Simulation summary

With PBE+D3(BJ), we obtain for a neutral lithium interstitial defect in NbWS<sub>4</sub> (P-6m2, #187) (supercell of 24 atoms) a largest shift of a host atom of 0.087 Å.